Simulation summary

compound  symmetry  functional  result
B1 yttrium monotelluride  -  PBE  density of states N(E) averaged over approximately E_F ± 0.2 eV 0.606 states/eV per atom; Fermi velocity averaged over the Fermi surface 7.551 10⁵ m/s; G_VRH 22.00 GPa; VRH-averaged elastic modulus E 59.05 GPa; energy difference ΔE with respect to the P-6m2 phase -12.32 meV/atom
TaTiC2  P4/mmm  PBE  density of states N(E) averaged over approximately E_F ± 0.2 eV 0.299 states/eV per atom; Fermi velocity averaged over the Fermi surface 6.956 10⁵ m/s